Calculated properties

| Formula | Case | Functional | Remark | Result |
|---|---|---|---|---|
| amorphous GeS₂ network | one CH4 molecule, transition state with closest guest–host pair H···S at 2.69 Å, in one cell's bottleneck centred 2.02 Å from the nearest atom of the glass without the guest | r2SCAN+rVV10 | a learned potential made the glass; the top is approximate, as no saddle converged | highest harmonic normal-mode frequency of the gas species with the glass network fixed 3160 cm^-1; 2nd highest harmonic normal-mode frequency of the gas species with the glass network fixed 3140 cm^-1; harmonic vibrational frequency of the guest's 3rd highest mode with the glass atoms frozen 3130 cm^-1; 4th highest harmonic frequency of the guest (host atoms fixed) 3010 cm^-1; 5th highest harmonic frequency of the guest (host atoms fixed) 1530 cm^-1; 6th highest harmonic frequency of the guest (host atoms fixed) 1530 cm^-1 |
| amorphous Ga₂O₃ network | one Ne atom, static geometry at the minimum-energy site of one simulation cell, centre 2.45 Å from the closest atom of the guest-free glass, closest contact Ne···O = 2.57 Å | r2SCAN+rVV10 | a learned potential made the glass | highest harmonic normal-mode frequency of the gas species with the glass network fixed 170 cm^-1; 2nd highest harmonic normal-mode frequency of the gas species with the glass network fixed 160 cm^-1; harmonic vibrational frequency of the guest's 3rd highest mode with the glass atoms frozen 140 cm^-1 |
| amorphous La₂Si₂O₇ network | one H2O molecule, at one cell's bottleneck, in a ring of 2 La, 3 Si and 5 O atoms, centred 1.6 Å from the nearest atom of the undisturbed glass, closest contact H to O 1.39 Å, at the transition state | r2SCAN+rVV10 | a learned potential made the glass; bonds of the glass change; for the intact gas, which may also react with the glass; a lower path may be missing | 7th highest harmonic frequency of the guest (host atoms fixed) 490 cm^-1; 8th highest harmonic frequency of the guest (host atoms fixed) 470 cm^-1 |
| amorphous MgAl₂O₄ network | one N2 molecule, at one cell's bottleneck, in a ring of 3 Al, 3 Mg and 6 O atoms, centred 1.55 Å from the nearest atom of the undisturbed glass, closest contact N to Mg 2.11 Å, at the transition state | r2SCAN+rVV10 | a learned potential made the glass; bonds of the glass change; a lower path may be missing | highest harmonic normal-mode frequency of the gas species with the glass network fixed 2300 cm^-1; 2nd highest harmonic normal-mode frequency of the gas species with the glass network fixed 410 cm^-1; harmonic vibrational frequency of the guest's 3rd highest mode with the glass atoms frozen 320 cm^-1; 4th highest harmonic frequency of the guest (host atoms fixed) 230 cm^-1; 5th highest harmonic frequency of the guest (host atoms fixed) 180 cm^-1 |
| amorphous ZrSiO₄ network | one Ar atom, static geometry at the minimum-energy site of one simulation cell, centre 2.42 Å from the closest atom of the guest-free glass, closest contact Ar···O = 2.65 Å | r2SCAN+rVV10 | a learned potential made the glass | highest harmonic normal-mode frequency of the gas species with the glass network fixed 210 cm^-1; 2nd highest harmonic normal-mode frequency of the gas species with the glass network fixed 150 cm^-1; harmonic vibrational frequency of the guest's 3rd highest mode with the glass atoms frozen 100 cm^-1 |
| amorphous LaAlO₃ network | one Ar atom, static geometry at the minimum-energy site of one simulation cell, centre 1.93 Å from the closest atom of the guest-free glass, closest contact Ar···O = 2.83 Å | r2SCAN+rVV10 | a learned potential made the glass; bonds of the glass change | highest harmonic normal-mode frequency of the gas species with the glass network fixed 160 cm^-1; 2nd highest harmonic normal-mode frequency of the gas species with the glass network fixed 140 cm^-1; harmonic vibrational frequency of the guest's 3rd highest mode with the glass atoms frozen 90 cm^-1 |
| organosilicate glass (SiCOH) with CH3/Si = 1 (Si₂₂C₂₂O₃₃H₆₆ model) | one Cl2 molecule, transition state with closest guest–host pair Cl···H at 2.64 Å, in one cell's bottleneck centred 1.19 Å from the nearest atom of the glass without the guest | r2SCAN+rVV10 | the glass is a bond-switching model; for the intact gas, which may also react with the glass; what the saddle joins is unconfirmed; the barrier is only a lower bound for its path; one of the path's saddles is unconfirmed, so the barrier may be too low; a lower path may be missing | highest harmonic normal-mode frequency of the gas species with the glass network fixed 540 cm^-1; 2nd highest harmonic normal-mode frequency of the gas species with the glass network fixed 140 cm^-1; harmonic vibrational frequency of the guest's 3rd highest mode with the glass atoms frozen 110 cm^-1; 4th highest harmonic frequency of the guest (host atoms fixed) 90 cm^-1; 5th highest harmonic frequency of the guest (host atoms fixed) 70 cm^-1 |
| amorphous GeO₂ network | one triplet O2 molecule, lowest-energy interstitial site of one cell, centre 3.22 Å from the nearest pristine host atom, shortest nonbonded contact O···O 3.14 Å, static configuration | r2SCAN+rVV10 | a learned potential made the glass; the search can miss sites where the gas takes an electron or reacts | highest harmonic normal-mode frequency of the gas species with the glass network fixed 1640 cm^-1; 2nd highest harmonic normal-mode frequency of the gas species with the glass network fixed 80 cm^-1; harmonic vibrational frequency of the guest's 3rd highest mode with the glass atoms frozen 60 cm^-1; 4th highest harmonic frequency of the guest (host atoms fixed) 50 cm^-1; 5th highest harmonic frequency of the guest (host atoms fixed) 40 cm^-1; 6th highest harmonic frequency of the guest (host atoms fixed) 30 cm^-1 |
| amorphous SiO_x (x = 1.75) in a supercell of composition Si₄₀O₇₀ | one N2 molecule, static geometry at the minimum-energy site of one simulation cell, centre 3.23 Å from the closest atom of the guest-free glass, closest contact N···O = 3.11 Å | r2SCAN+rVV10 | the glass is a bond-switching model | highest harmonic normal-mode frequency of the gas species with the glass network fixed 2490 cm^-1; 2nd highest harmonic normal-mode frequency of the gas species with the glass network fixed 130 cm^-1; harmonic vibrational frequency of the guest's 3rd highest mode with the glass atoms frozen 90 cm^-1; 4th highest harmonic frequency of the guest (host atoms fixed) 80 cm^-1; 5th highest harmonic frequency of the guest (host atoms fixed) 60 cm^-1; 6th highest harmonic frequency of the guest (host atoms fixed) 40 cm^-1 |
| amorphous TiSi₂O₆ network | one N2 molecule, at one cell's bottleneck, in a ring of 1 Ti, 7 Si and 8 O atoms, centred 1.7 Å from the nearest atom of the undisturbed glass, closest contact N to O 2.64 Å, at the transition state | r2SCAN+rVV10 | a learned potential made the glass | highest harmonic normal-mode frequency of the gas species with the glass network fixed 2490 cm^-1; 2nd highest harmonic normal-mode frequency of the gas species with the glass network fixed 280 cm^-1; harmonic vibrational frequency of the guest's 3rd highest mode with the glass atoms frozen 230 cm^-1; 4th highest harmonic frequency of the guest (host atoms fixed) 220 cm^-1; 5th highest harmonic frequency of the guest (host atoms fixed) 180 cm^-1 |
| silicon (amorphous, hydrogenated, 10 at.% H, cell formula H₁₂Si₁₀₈) | one Xe atom, at one cell's bottleneck, in a ring of 12 Si atoms, centred 2.44 Å from the nearest atom of the undisturbed glass, closest contact Xe to Si 2.78 Å, at the transition state | r2SCAN+rVV10 | a learned potential made the glass; one of the path's saddles is unconfirmed, so the barrier may be too low; a lower path may be missing | highest harmonic normal-mode frequency of the gas species with the glass network fixed 180 cm^-1; 2nd highest harmonic normal-mode frequency of the gas species with the glass network fixed 150 cm^-1 |
| amorphous Y2Si2O7 | one H2 molecule, at one cell's lowest site, centred 2.5 Å from the nearest atom of the undisturbed glass, closest contact H to O 2.17 Å, at rest | r2SCAN+rVV10 | a learned potential made the glass | highest harmonic normal-mode frequency of the gas species with the glass network fixed 4130 cm^-1; 2nd highest harmonic normal-mode frequency of the gas species with the glass network fixed 820 cm^-1; harmonic vibrational frequency of the guest's 3rd highest mode with the glass atoms frozen 660 cm^-1; 4th highest harmonic frequency of the guest (host atoms fixed) 490 cm^-1; 5th highest harmonic frequency of the guest (host atoms fixed) 480 cm^-1; 6th highest harmonic frequency of the guest (host atoms fixed) 330 cm^-1 |
| amorphous GeSe₂ network | one HCl molecule, static geometry at the minimum-energy site of one simulation cell, centre 3.51 Å from the closest atom of the guest-free glass, closest contact H···Se = 2.40 Å | r2SCAN+rVV10 | a learned potential made the glass | highest harmonic normal-mode frequency of the gas species with the glass network fixed 2480 cm^-1; 2nd highest harmonic normal-mode frequency of the gas species with the glass network fixed 440 cm^-1; harmonic vibrational frequency of the guest's 3rd highest mode with the glass atoms frozen 420 cm^-1; 4th highest harmonic frequency of the guest (host atoms fixed) 90 cm^-1; 5th highest harmonic frequency of the guest (host atoms fixed) 70 cm^-1; 6th highest harmonic frequency of the guest (host atoms fixed) 60 cm^-1 |
| amorphous SnO2 | one triplet O2 molecule, at one cell's bottleneck, centred 1.37 Å from the nearest atom of the undisturbed glass, closest contact O to Sn 2.18 Å, at the transition state | r2SCAN+rVV10 | a learned potential made the glass; bonds of the glass change; the search can miss sites where the gas takes an electron or reacts; what the saddle joins is unconfirmed; the barrier is only a lower bound for its path; the gas is partly an ion, which semilocal DFT favours; some of the gas's spin passes to the glass; a lower path may be missing | highest harmonic normal-mode frequency of the gas species with the glass network fixed 1110 cm^-1; 2nd highest harmonic normal-mode frequency of the gas species with the glass network fixed 450 cm^-1; harmonic vibrational frequency of the guest's 3rd highest mode with the glass atoms frozen 330 cm^-1; 4th highest harmonic frequency of the guest (host atoms fixed) 320 cm^-1; 5th highest harmonic frequency of the guest (host atoms fixed) 250 cm^-1 |
| amorphous In2O3 | one He atom, at one cell's lowest site, centred 2.28 Å from the nearest atom of the undisturbed glass, closest contact He to In 2.36 Å, at rest | r2SCAN+rVV10 | a learned potential made the glass | highest harmonic normal-mode frequency of the gas species with the glass network fixed 440 cm^-1; 2nd highest harmonic normal-mode frequency of the gas species with the glass network fixed 350 cm^-1; harmonic vibrational frequency of the guest's 3rd highest mode with the glass atoms frozen 300 cm^-1 |
| amorphous HfO₂ network | one triplet O2 molecule, at one cell's bottleneck, in a ring of 4 Hf and 4 O atoms, centred 1.64 Å from the nearest atom of the undisturbed glass, closest contact O to O 2.11 Å, at the transition state | r2SCAN+rVV10 | a learned potential made the glass; bonds of the glass change; the search can miss sites where the gas takes an electron or reacts; for the intact gas, which may also react with the glass; the gas is partly an ion, which semilocal DFT favours; some of the gas's spin passes to the glass; a lower path may be missing | highest harmonic normal-mode frequency of the gas species with the glass network fixed 1130 cm^-1; 2nd highest harmonic normal-mode frequency of the gas species with the glass network fixed 430 cm^-1; harmonic vibrational frequency of the guest's 3rd highest mode with the glass atoms frozen 330 cm^-1; 4th highest harmonic frequency of the guest (host atoms fixed) 260 cm^-1; 5th highest harmonic frequency of the guest (host atoms fixed) 220 cm^-1 |
| amorphous Zr₂Al₂O₇ network | one N2 molecule, static geometry at the minimum-energy site of one simulation cell, centre 2.17 Å from the closest atom of the guest-free glass, closest contact N···Zr = 2.47 Å | r2SCAN+rVV10 | a learned potential made the glass; bonds of the glass change; for the intact gas, which may also react with the glass | highest harmonic normal-mode frequency of the gas species with the glass network fixed 2420 cm^-1; 2nd highest harmonic normal-mode frequency of the gas species with the glass network fixed 320 cm^-1; harmonic vibrational frequency of the guest's 3rd highest mode with the glass atoms frozen 280 cm^-1; 4th highest harmonic frequency of the guest (host atoms fixed) 250 cm^-1; 5th highest harmonic frequency of the guest (host atoms fixed) 240 cm^-1; 6th highest harmonic frequency of the guest (host atoms fixed) 200 cm^-1 |
| amorphous Hf₂Si₂O₅N₂ network | one Ar atom, static geometry at the minimum-energy site of one simulation cell, centre 2.55 Å from the closest atom of the guest-free glass, closest contact Ar···O = 2.77 Å | r2SCAN+rVV10 | a learned potential made the glass | highest harmonic normal-mode frequency of the gas species with the glass network fixed 240 cm^-1; 2nd highest harmonic normal-mode frequency of the gas species with the glass network fixed 150 cm^-1; harmonic vibrational frequency of the guest's 3rd highest mode with the glass atoms frozen 140 cm^-1 |
| borosilicate glass with four B to 15 Si (modelled as Si30B8O72) | one CO2 molecule, at one cell's lowest site, centred 2.67 Å from the nearest atom of the undisturbed glass, closest contact O to B 2.75 Å, at rest | r2SCAN+rVV10 | the glass is a bond-switching model; a lower site may be missing | 7th highest harmonic frequency of the guest (host atoms fixed) 110 cm^-1; 8th highest harmonic frequency of the guest (host atoms fixed) 80 cm^-1; 9th highest harmonic frequency of the guest (host atoms fixed) 50 cm^-1 |
| amorphous As2Se3 | one H2O molecule, at one cell's bottleneck, centred 2.18 Å from the nearest atom of the undisturbed glass, closest contact H to Se 2.22 Å, at the transition state | r2SCAN+rVV10 | a learned potential made the glass; a lower path may be missing | 7th highest harmonic frequency of the guest (host atoms fixed) 250 cm^-1; 8th highest harmonic frequency of the guest (host atoms fixed) 220 cm^-1 |